RPBE run on Si at the Σ13 (431) symmetric tilt grain boundary about [-111] in bcc Mo, one solute atom per 1.01 nm² (remark: only its sign in r2SCAN was checked against measurements) finished: change in ideal work of separation per segregant atom, Rice-Wang thermodynamic model, segregant at its most favourable site on either fracture surface (negative if embrittling) = -0.71 eV